{"compound": "In5Pt2Ca4", "space_group": "P2/m, #10", "method": "r2SCAN meta-GGA", "mean Bader basin volume (Ca) [Å³]": 14.3, "mean Bader basin volume (Pt) [Å³]": 29.0, "mean Bader basin volume (In) [Å³]": 33.1}
{"compound": "Pt5BaGe3", "space_group": "Cmcm, #63", "method": "r2SCAN meta-GGA", "mean Bader basin volume (Ba) [Å³]": 25.1, "mean Bader basin volume (Pt) [Å³]": 20.4, "mean Bader basin volume (Ge) [Å³]": 14.2}